First-principles data

orthorhombic Ti2VSi3 (space group Amm2), -0.8% biaxial strain in the (100) plane by DFT-PBEsol (remark: without LO-TO splitting) → maximum zone-center phonon frequency (no LO-TO splitting) 413 cm-1
orthorhombic CsSnH (space group Ama2), +2.25% shear strain between [010] and [100] by PET-MAD-S 1.6 (machine-learned potential) (remark: without LO-TO splitting) → maximum zone-center phonon frequency (no LO-TO splitting) 1593 cm-1
tetragonal BeMgGeTe4 (space group I-4) by PET-MAD-S 1.6 (machine-learned potential) (remark: without LO-TO splitting) → maximum zone-center phonon frequency (no LO-TO splitting) 425 cm-1
tetragonal V2Pt3Zn (space group P4/mmm), +0.75% uniaxial strain along [001] by DFT-r2SCAN (remark: without LO-TO splitting) → maximum zone-center phonon frequency (no LO-TO splitting) 305 cm-1